Computed values

compound	system	method	remark	result
dried a-SiO2 with strained, exposed Si atoms and 1.4 free OH groups per nm²	C atom (bonded to H and 2 C; one of 5 alike) of intact adsorbed aniline, adsorption density 0.69 nm⁻²	HSE06 ΔSCF on r²SCAN+rVV10 geometries	not checked against measurements; one small patch, and a learned potential made the glass; the surface is metastable, as it has a lower form	core-level C 1s binding-energy shift (relative to C bonded to H and 2 C in gaseous aniline, 1.39 and 1.40 Å from its heavy neighbours) 0.81 eV
pristine molybdenum (110) substrate	C atom (in C5H15N2Si; bonded to 3 H and N; C-N 1.47 Å; one of 2 alike) of reacted SiMe2(NMe2)2 (split into C5H15N2Si (on Mo) and CH3 (on Mo)), adsorption density 0.89 nm⁻²	RPBE ΔSCF on r²SCAN+rVV10 geometries	not checked against measurements; other products may be lower	C 1s CLS (reference: C bonded to 3 H and N in gaseous BDMADMS, adsorbate-free surface WF added) -0.86 eV
hydroxylated monoclinic HfO2(-111) surface (2.3 terminal OH/nm², 2.3 bridging OH/nm²)	C atom (bonded to 3 H and Ga; C-Ga 1.97 Å) of intact adsorbed GaMe3, adsorption density 0.76 nm⁻²	PBEsol ΔSCF on r²SCAN+rVV10 geometries	not checked against measurements	C 1s core-level shift relative to C bonded to 3 H and Ga in gas-phase GaMe3 -1.28 eV
(2×1)-reconstructed Si(100) surface with each dimer atom capped by one Cl	C atom (bonded to 3 H and C) of intact adsorbed BuNH2, adsorption density 0.85 nm⁻²	PBEsol ΔSCF on r²SCAN+rVV10 geometries	not checked against measurements	core-level C 1s binding-energy shift (relative to C bonded to 3 H and C in gaseous BuNH2) -0.20 eV
Ru(0001)-(2×2) with 0.25 ML of O in hcp sites	C atom (bonded to 3 H and S) of intact adsorbed MeSH, adsorption density 0.99 nm⁻²	r²SCAN ΔSCF on r²SCAN+rVV10 geometries	not checked against measurements	core-level C 1s binding-energy shift (relative to C bonded to 3 H and S in gaseous MeSH, after adding the adsorbate-free surface's work function) -1.56 eV; initial-state part of the C 1s shift (relative to C bonded to 3 H and S in gaseous MeSH, after adding the adsorbate-free surface's work function) 1.04 eV; final-state (screening) part of the C 1s shift (relative to C bonded to 3 H and S in gaseous MeSH, after adding the adsorbate-free surface's work function) -2.60 eV
NH2- and NH-covered beta-phase Si3N4(0001) (6.0 and 6.0 per nm², respectively)	C atom (in C4H13N2Si; bonded to 3 H and N; one of 4 alike) of the adsorbed product of the step N-H* + SiH(NMe2)3 → N-SiH(NMe2)2* + HNMe2, adsorption density 0.67 nm⁻²	r²SCAN ΔSCF on r²SCAN+rVV10 geometries	not checked against measurements; the product may have lower forms	ΔBE(C 1s) vs. C bonded to 3 H and N in SiH(NMe2)3(g) -0.87 eV; C 1s core-level shift in the initial-state approximation, referenced to C bonded to 3 H and N in gaseous HSi(NMe2)3 -0.16 eV; final-state (screening) part of the C 1s shift (relative to C bonded to 3 H and N in gaseous SiH(NMe2)3) -0.71 eV
Al2O3 (amorphous, 7.2 surface OH per nm²)	C atom (bonded to 3 H and Si; C-Si 1.84 Å) of intact adsorbed SiMe2(NMe2)2, adsorption density 0.90 nm⁻²	HSE06 ΔSCF on r²SCAN+rVV10 geometries	not checked against measurements; one small patch, and a learned potential made the glass; the surface is metastable, as it has a lower form	C 1s binding energy shift relative to C bonded to 3 H and one Si in gas-phase SiMe2(NMe2)2 0.11 eV
pristine iridium (111) substrate	C atom (bonded to H and 2 C, and to Ir of the surface; C-C 1.50 to 1.52 Å, C-surface Ir 2.10 Å; one of 2 alike) of intact adsorbed RuCp2, adsorption density 0.98 nm⁻²	r²SCAN ΔSCF on r²SCAN+rVV10 geometries	not checked against measurements; partly dissociated, with a bond stretched by over 18%; at best metastable, as a reacted form is lower	C 1s core-level shift (CLS) referenced to C with one H, 2 C and one Ru as neighbors in the free ruthenocene molecule, with the adsorbate-free substrate's work function added -0.96 eV; initial-state part of the C 1s shift (relative to C bonded to H, 2 C and Ru in gaseous RuCp2, after adding the adsorbate-free surface's work function) 1.58 eV; final-state (screening) part of the C 1s shift (relative to C bonded to H, 2 C and Ru in gaseous RuCp2, after adding the adsorbate-free surface's work function) -2.54 eV